First-principles data

Formula; Theory; Remark; Result; lab value
C2/c Y2MoO6(100) on R-3m NaErS2(10-14); r2SCAN+rVV10 with HSE06 band edges; 4f levels left out; "valence band step from the substrate to the film -1.47 eV; conduction band step from the substrate to the film -1.28 eV"; -
indium phosphide (100) (F4̄3m) covered by zinc tin phosphide (100) (I4̄2d), lattice match 2; HSE06 hybrid DFT; not checked against measurements; "valence band step from the substrate to the film 0.16 eV; conduction band step from the substrate to the film 0.49 eV"; -
alumina(100) (C2/m) covered by nickel oxide (100) (Fm3̄m); r2SCAN+rVV10 with HSE06 band edges; -; "valence band step from the substrate to the film 1.45 eV; conduction band step from the substrate to the film -0.56 eV"; -
alumina(100) (C2/m) covered by rubidium fluoride (100) (Fm3̄m); r2SCAN+rVV10 with HSE06 band edges; -; "valence band step from the substrate to the film -2.26 eV; conduction band step from the substrate to the film -1.16 eV"; -
Bi₂Te₂Se(0001) (R3̄m) covered by potassium hexachloropalladate(IV) (111) (Fm3̄m); r2SCAN+rVV10 with HSE06 band edges; -; valence band step from the substrate to the film -1.81 eV; -
F-43m ZnS(110) on R-3m Bi2Te2Se(0001); r2SCAN+rVV10 with HSE06 band edges; -; valence band step from the substrate to the film -1.11 eV; -
copper indium sulfide (101) (I4̄2d) covered by copper indium diselenide (101) (I4̄2d), lattice match 2; HSE06 hybrid DFT; not checked against measurements; "valence band step from the substrate to the film 0.26 eV; conduction band step from the substrate to the film -0.19 eV"; the interface of CuInS2 with CuInSe2: valence band offset 0.87 eV (in size, core-level XPS)
thorium dioxide (110) (Fm3̄m) covered by calcium monophosphide (101̄0) (P6̄2m); r2SCAN+rVV10 with HSE06 band edges; -; "valence band step from the substrate to the film 3.72 eV; conduction band step from the substrate to the film -1.28 eV"; -